DFT results

At the DFT-r2SCAN level, CsSc2ZrAsTe3 [R3m] shows a volume of 28.5 Å³ per atom. According to DFT-r2SCAN, CsBiO2 [#57] has a volume of 25.7 Å³ per atom. According to DFT-r2SCAN, Co2HfSi [Fm-3m] has a volume of 13.0 Å³ per atom. At the DFT-r2SCAN level, Ti2Ge2N [#166] shows a volume of 14.0 Å³ per atom.